DFT results

## Zn3Te2S (space group Cmc2_1, #36)
r²SCANh results
static k value: 9.6